Computed values

Calculations on the (11-20) facet of A-lanthana (thickness t = 3.9 Å) with HSE06@PBE yield an ionization potential (IP) of 5.1 eV.

Calculations on Na2NbO6Sb (R-3, No. 148) with DFT-PBE yield a ρ of 4.913 g/cc, an average nearest-neighbor distance of 2.072 Å and an average distance d_avg from Na to the 3 nearest atoms of 2.397 Å.